Calculated properties

With GGA-PBEsol, we obtain for PdHf2S6 (space group P-1, no. 2) (remark: doubtful) an electron band mass of 0.38 m_e.
With rVV10, we obtain for a sheet of Bi2Sb4SeTe8 (space group C2/m) (2 layers) an electron band mass of 0.08 m_e.
With rev-vdW-DF2, we obtain for RhSeI (space group P21/m, no. 11) (remark: doubtful) an electron band mass of 0.32 m_e.
With DFT-LDA, we obtain for Zr3Ca2O8 (space group C2/m, no. 12) an electron band mass of 1.05 m_e.
With r2SCAN+D3(BJ), we obtain for ZrBr2I2 (space group C2/c) (remark: doubtful) an electron band mass of 2.36 m_e.
Calculations on TlYSeTe (space group P-6m2, no. 187) with HSE yield an electron band mass of 0.39 m_e.
Calculations on Ba3SrTa2O9 (space group P-3m1) with r²SCAN (remark: doubtful: the result may have an error that comes from the set-up or the analysis) yield an electron band mass of 0.80 m_e.
Calculations on Al2SiO5 (space group Cmcm, no. 63) with BEEF-vdW yield an electron band mass of 0.42 m_e.
Calculations on Hf2ZrPd4As4 (space group I-42m) with r²SCAN yield an electron band mass of 0.44 m_e.
Calculations on Hg2CdSnS4 (space group I-4, no. 82) with r²SCAN yield an electron band mass of 0.40 m_e.
Calculations on Ac2MgO4 (space group I4/mmm, no. 139) with r2SCAN+D4 yield an electron band mass of 0.49 m_e.
Calculations on ordered Cs0.25Rb0.75BrF (space group Amm2, no. 38) with GGA-PBEsol yield an electron band mass of 1.07 m_e.
With mBJ, we obtain for Rh4P4SeS3 (space group R3) (remark: doubtful) an electron band mass of 1.45 m_e.
With SCAN, we obtain for SnSr2Ba2S5 (space group Cm, no. 8) (remark: doubtful) an electron band mass of 0.28 m_e.
Calculations on GaAlSeS (space group P3m1) with r2SCAN+D3(BJ) yield an electron band mass of 0.53 m_e.
Calculations on K2CsAt3 (space group P-3m1, no. 164) with MS-PBEl yield an electron band mass of 0.31 m_e.
Calculations on ordered As2Te1.5S1.5 (space group Cm, no. 8) with vdW-DF-C09 (remark: doubtful) yield an electron band mass of 0.25 m_e.
With PBEsol+D3(BJ), we obtain for AuI (space group C2/m, no. 12) an electron band mass of 0.29 m_e.
Calculations on ReSeTe (space group P-1, no. 2) with GLLB-SC yield an electron band mass of 2.03 m_e.
With HISS, we obtain for KFrI2 (space group R-3m, no. 166) an electron band mass of 0.34 m_e.
With BLYP, we obtain for Y2C3N6 (space group C2/m, no. 12) an electron band mass of 0.80 m_e.
Calculations on Sc2BiSbO8 (space group Immm) with GGA-PBEsol yield an electron band mass of 0.28 m_e.
With OFR2, we obtain for Ca4Bi2AsPO12 (space group Cm) an electron band mass of 0.88 m_e.
Calculations on CdZn4S4Te (space group C2) with r²SCAN yield an electron band mass of 0.17 m_e.
With r2SCAN+rVV10, we obtain for MnC2O6 (space group R-3) (remark: doubtful) an electron band mass of 1.64 m_e.
Calculations on half-Heusler RhTiSb (space group F-43m, no. 216) with r2SCAN+D3(BJ)-ATM yield an electron band mass of 0.64 m_e.
Calculations on Mg3Zn3S5Se (space group Cm) with r²SCAN yield an electron band mass of 0.23 m_e.
With r²SCAN, we obtain for ordered In0.8Al0.1Ga0.1As (space group Cm, no. 8) an electron band mass of 0.02 m_e.
Calculations on an atomically thin sheet of NiPt3O8 (space group R-3m, no. 166) (number of layers: 2) with HSE yield an electron band mass of 3.66 m_e.
Calculations on CdPb4S2Se3 (space group Cm, no. 8) with r²SCAN (remark: doubtful) yield an electron band mass of 0.24 m_e.
With GGA-PBEsol, we obtain for ordered Mg1.5Zn0.5GaPN4 (space group P1, no. 1) an electron band mass of 0.31 m_e.
Calculations on YNaSSe (space group R3m, no. 160) with GGA-PBEsol yield an electron band mass of 0.51 m_e.